Simulation summary

- TiTa2Sb in P42/mmc: r2SCAN intraband plasma frequency 2.96 eV, root mean square (RMS) electron velocity on the Fermi surface 2.41 ×10⁵ m/s, product of electrical resistivity ρ and carrier mean free path λ 15.3 ×10⁻¹⁶ Ω m², lowest plasma frequency ω_p 2.88 eV, maximum plasma frequency 3.11 eV, ρλ along the most favorable axis 14.7 ×10⁻¹⁶ Ω m²